Simulation summary

Within DFT-r2SCAN, Ti<sub>3</sub>Ru<sub>4</sub>Pt [Pmmm] is found to have an E<sub>form</sub> of -0.57 eV/atom.